DFT results

| Crystal | Symmetry | Method | Bulk elastic modulus [GPa] |
|---|---|---|---|
| MgSc₂In | #63 | PET-OMAD-S (machine-learned potential) | 59 |
| Cu₂MnSbS₄ | #121 | MACE-MPA-0 (machine-learned potential) | 58 |